DFT results

Crystal & Space group & Case & Theory & Remark & Result \\
\hline
Ba2ZrPbO6 & Fm-3m & +0.75% biaxial strain in the (111) plane & r2SCAN & doubtful & m_h* (harmonic average over directions) 1.313 mₑ \\
Co3Fe & Cmmm, no. 65 & +2.4% biaxial strain in the (001) plane & PBEsol & - & longest Co–X distance (X = first-shell neighbor) 2.529 Å; strain perpendicular to the (001) plane -1.568 % \\
Al4GaP5 & I-4m2, no. 119 & -0.5% biaxial strain in the (001) plane & HSE06 & - & computed smallest valence-to-conduction band gap at the same k-point 2.479 eV \\
PtCoRuSi6 & Imm2, no. 44 & - & r2SCAN & doubtful: it relaxed to a cell whose proportions differ from the given one's by over 8% & volume 14.2 Å³ per atom \\
BiIn & Fm-3m, no. 225 & - & SCAN & - & mean density of states in a window of roughly ±0.2 eV centred on E_F 0.616 states/eV per atom; ⟨v_F⟩ 11.07 10⁵ m/s \\
TiZr2HfO8 & Cm, no. 8 & +1.5% biaxial strain in the (010) plane & r2SCAN & - & computed smallest valence-to-conduction band gap at the same k-point 3.452 eV \\
Hf4VCN4 & R3m & - & SevenNet-l3i5 (machine-learned potential) & - & bulk elastic modulus 251 GPa \\
SnZr3O8 & Pm-3m, no. 221 & - & HSE06 & - & computed smallest valence-to-conduction band gap at the same k-point 1.971 eV \\